When a nonpolar o-phase (Pbcn) Hf0.5Zr0.5O2 (111) film with 5 layers of metal ions and vacuum on both sides (indexed on a 4.9 × 5.7 × 5.2 Å cell, Hf and Zr in alternate planes, with 2 × (O replaced by NH) on each face per 48 Å² cell) is calculated with LDA on r2SCAN+rVV10 geometries (remark: not checked against measurements), the energy of the crystal that it was cut from relative to the bulk monoclinic (P21/c) phase is 194.4 meV per cation.